Calculated properties

Crystal  Symmetry  Case  Method  Result
Hg3Cd3SSe5  P3m1, trigonal  -  r²SCAN  bulk modulus 52 GPa
GaAl4As2Sb3  I-4m2, tetragonal  -1.5% biaxial strain parallel to (001), zero out-of-plane strain  DD-PBE0  computed smallest direct gap 1.460 eV